DFT results

Crystal & Space group & System & Functional & Remark & Result \\
\hline
non-crystalline SiBCN with 8 atom % H (represented by Si28B24N54C8H10) & - & reaction B-N + NH3 → B-NH2 + H-N of one molecule with one B-N bond, mean over 3 typical bonds & PBE0-D3(BJ) on r2SCAN+rVV10 geometries & the same calculation in r2SCAN+rVV10 missed its lab check on reaction energies; the glass is a bond-switching model; this glass's gap and easiest reactions may be those of defects; at some sites the attacked bond doesn't fully break & reaction energy ΔE referenced to the isolated molecule and the bare glass, negative if favorable -0.13 eV \\
the aqueous conversion of [Ni(C6H4O2)(H2O)4] (octahedral, triplet, ligand bound by 2 phenolic O) to [Ni(C6H4O2)(H2O)3] (square pyramidal, triplet, ligand bound by 2 phenolic O) & - & balanced by liquid water; ligand, in any protonation state: catecholate & ωB97M-V/SMD//B3LYP-D4 with no outer waters & not checked against measurements; a structure keeps a stray imaginary mode & change in standard Gibbs free energy at 25 °C 14.4 kJ/mol \\
amorphous Ta2O5 film surface with an areal OH density of 4.7/nm² & - & reaction Hf(NEtMe)4 → Hf(NEtMe)3* + NEtMe* (Hf(NEtMe)4 = tetrakis(ethylmethylamido)hafnium), 1.27 nm² cell, gas at 10 Pa & transition-state theory on HSE06-D3(BJ)//r2SCAN+rVV10 & r2SCAN+rVV10 missed its lab check on sticking probabilities; crowded by its periodic images; one patch of a glass that a learned potential made; other bonds change too; the product can fall back, so it assumes a further step that takes 1 s; the slab has a lower form; with estimated vibrations & log10 of the net rate per site in s⁻¹ at 150 °C, for this reaction in the absence of competing ones -3.7; log10 of the net rate per site in s⁻¹ at 250 °C, for this reaction in the absence of competing ones -3.0; log10 of the net rate per site in s⁻¹ at 350 °C, for this reaction in the absence of competing ones -3.8; log10 of the net rate per site in s⁻¹ at 450 °C, for this reaction in the absence of competing ones -5.8 \\
zincblende ZnS(110) surface with one H2S adsorbed per surface Zn atom and 1/3 of the molecules dissociated to SH + H & - & band of the wag of SH2 bonded to Zn (mixed with the bend of SH bonded to Zn; rock of SH2 bonded to Zn; the higher in wavenumber of 2 such; one mode per cell), 1.2 nm² cell & PBEsol & not checked against measurements; rough, from few k-points & sum of the two in-plane components of the infrared intensity per cell 17 km/mol \\
clean TiN(100) surface & - & reaction C5H4N* + H2 → pyridine + H* at a full inhibitor layer of pyridine (bound by pyridine → C5H4N* + ½ H2; 4.5 per nm²), 1.78 nm² cell, gas at 10 Pa & transition-state theory on r2SCAN+rVV10 & this method missed its lab check on layers' densities and losses & log10 of the rate coefficient for desorption of the gaseous product in s⁻¹ at 250 °C 6.2; log10 of the reaction probability at 250 °C -7.3 \\
Co/Si-terminated CoSi(100) slab with Mo substituted for one of its top-layer Si atoms & - & - & BEEF-vdW on rescaled rev-vdW-DF2 geometries & the same calculation in rev-vdW-DF2 missed its lab check on pure metals & segregation energy relative to the equivalent site 4.4 Å below the surface (negative if this site is favored) -0.14 eV \\
the reaction SiFN(CH3)2* → N(CH3)2* + SiF* on Si-terminated CoSi2(111) & - & - & optB88-vdW//rev-vdW-DF2 & the same calculation in rev-vdW-DF2 missed its lab check & activation energy from the adsorbed reactant 0.57 eV \\
amorphous In-Ga-Zn-O (In:Ga:Zn = 5:1:6) & - & In atom (bonded to 5 O; 3.34 Å from the defect) at an O vacancy holding two H (charge +2; as one H on metal and a hydroxyl; the missing O was bonded to 3 In; nearest metals In at 2.0 Å, In at 2.3 Å, In at 2.6 Å, In at 2.9 Å and In at 3.3 Å) & HSE06 on r2SCAN geometries & such values missed their lab check, which had only other elements; a learned potential made the glass & ¹¹⁵In quadrupolar coupling constant C_Q -129 MHz \\
4H-silicon carbide & - & Si-C pair (Si_C–C_i), 4H polytype, charge 0, C1 symmetry, local vibrational mode: the 3rd highest of 3, mostly of atoms other than the defect's C, in a phonon gap & r2SCAN & its lab check passed, but had no case like this & ν_harm 669 cm-1; harmonic wavenumber for ²⁸Si → ³⁰Si substitution at a site 1.85 Å from the C atom of the defect 659 cm-1 \\
CH3CH2CH2* → CH3CH2CH* + H* on the Sc/Si-terminated ScSi(010) surface (lattice constants c < a < b) & - & - & rev-vdW-DF2 & this method missed its lab check; the program warned about an electronic state & activation energy from the adsorbed reactant 1.67 eV \\
amorphous In-Ga oxide (In:Ga = 1:2) & - & O atom (bonded to 3 Ga; 2.88 Å from the defect) at an O vacancy (charge +2; the missing O was bonded to 1 In and 2 Ga; nearest metals Ga at 2.1 Å, In at 2.1 Å, Ga at 2.2 Å, Ga at 2.6 Å and Ga at 3.4 Å) & r2SCAN & such values missed their lab check; a learned potential made the glass; includes a lasting rearrangement of the glass & electric quadrupole coupling constant C_Q of the O-17 nucleus 4.42 MHz; quadrupolar asymmetry parameter ηQ 0.46 \\
HfSiO4 & I41/amd & F on O's site, charge 0, spin 1/2, about Cs symmetry, nucleus: Si with 4 O at 1.64 to 1.66 Å and 1 Si at 2.66 Å, 2.66 Å from the atom with the most spin & r2SCAN on HSE06 geometries & this charge is never the stable one; the isotropic part lacks core polarization & isotropic ²⁹Si hyperfine parameter A_iso -0.20 MHz; anisotropic HF interaction constant b for ²⁹Si (defined by A∥ = a + 2b) -7.22 MHz \\
formation of cyclo[CH(SiH)CHCHCHCH]* and H* from cyclo[CH(SiH2)CHCHCHCH]* on the NiSi(111) facet with Ni/Si termination & - & - & optB88-vdW//rev-vdW-DF2 & the same calculation in rev-vdW-DF2 missed its lab check; the surface itself rearranges; a lower path, on which other bonds change too, may exist & activation energy from the adsorbed reactant 0.56 eV \\
fragmentation of adsorbed SiFN(CH3)2 into N(CH3)2 and SiF adspecies on Si-terminated NiSi2(111) & - & - & optB88-vdW//rev-vdW-DF2 & the same calculation in rev-vdW-DF2 missed its lab check & activation energy from the adsorbed reactant 0.49 eV \\
reaction 5/8 WSi2(s) + WBr5(g) → 13/8 W(s) + 5/4 SiBr4(g) & - & - & r2SCAN+rVV10//rev-vdW-DF2 & this method missed its lab check, putting depositions too far uphill & E_elec(products) − E_elec(reactants) -2.08 eV; thermodynamic driving force as ΔG of reaction at 200 °C, each gas at 1 bar -2.17 eV; thermodynamic driving force as ΔG of reaction at 300 °C, each gas at 1 bar -2.19 eV; thermodynamic driving force as ΔG of reaction at 400 °C, each gas at 1 bar -2.21 eV \\
an isolated pair of neutral Sc and Nb atoms & - & lowest electronic state found, positive if the Nb end is positive & scalar-relativistic r2SCAN & - & net electric dipole at a pair distance of 0.25 Å 2.27 D; net electric dipole at a pair distance of 0.3 Å 1.68 D; net electric dipole at a pair distance of 0.35 Å -0.48 D; net electric dipole at a pair distance of 0.4 Å -1.43 D; net electric dipole at a pair distance of 0.45 Å -1.77 D; net electric dipole at a pair distance of 0.5 Å 1.51 D \\
BHCl2(ads) → BCl2(ads) + H(ads) on the Ru(0001) surface & - & - & harmonic transition-state theory on r2SCAN+rVV10//rev-vdW-DF2 & the same calculation in rev-vdW-DF2 missed its lab check on barriers & log10 of the forward rate constant in s⁻¹ at 200 °C 12.4; log10 of the forward rate constant in s⁻¹ at 300 °C 12.6; log10 of the forward rate constant in s⁻¹ at 400 °C 12.8; log₁₀(k_−1/s⁻¹), reverse step, per site with θ = 1 for each reacting adsorbate, T = 300 °C 12.2; log10 of the reaction probability per incident gas molecule at 300 °C 0.0 \\
gas-phase reaction RhCp(chd) + H2 → RhH(chd) + CpH & - & chd: 1,3-cyclohexadiene & CCSD(T)//PBE0-D3(BJ) & not checked against measurements; the saddle lies below the separated products; oxidative addition wasn't searched & Δ‡H (one step, 298 K, from separated reactants) 179.1 kJ/mol \\
gas-phase reaction cyclo[C(CH(CH3)2)CH2CH2CH(CH3)CH2CH] → cyclo[C(CH(CH3)2)CHCH2CH(CH3)CHCH] + H2 & - & - & transition-state theory on CCSD(T)//PBE0-D3(BJ) with Lindemann falloff & the same calculation in ωB97M-V missed its lab check on main-group rates & log10 of the rate coefficient in s⁻¹ at 300 °C with N2 as bath gas at 100 Pa -11.0 \\
gaseous GeMe3(vinyl)⁺ & - & doublet, cation of: trimethyl(vinyl)germane & ωB97X-D3(BJ) & - & zero-point energy EZP 4.084 eV \\
gaseous RuMe3 & - & name: trimethylruthenium & B2GP-PLYP-D3(BJ)//ωB97X-D3(BJ) & not checked against measurements & VIE 7.48 eV; adiabatic ionization energy 7.32 eV; electron affinity at the fixed neutral geometry 0.83 eV; AEA 0.90 eV; vertical photodetachment energy of the anion 0.89 eV \\
SiO2 on Si0.75Ge0.25(001) biaxially strained to the Si lattice constant & - & O atom (bonded to 2 Si at 1.64 to 1.65 Å with an angle of 152°; 1.5 Å from the defect's centre; 1.0 Å into the amorphous SiO2 from the interface) at a Ge vacancy (charge 0; 0.5 Å into the Si0.75Ge0.25 from the interface) in a stack & HSE06 & one small model of the interface; the alloy is an ordered stand-in; atoms move off their sites & oxygen partial atomic charge (IAO scheme, ground state) -0.91 e \\
trigonal Al3Pt2 & P-3m1 & Pt-site vacancy & RPBE & the same calculation in r2SCAN missed its lab check on diffusion in compounds & defect formation energy (effective), E_f^eff, for the on-stoichiometry crystal at 300 °C 1.40 eV \\
gaseous Nb(OEt)3 & - & name: triethoxoniobium & r2SCAN-D4//ωB97X-D3(BJ) & not checked against measurements; the ion is at best metastable & AEA 0.19 eV; vertical photodetachment energy of the anion 0.30 eV \\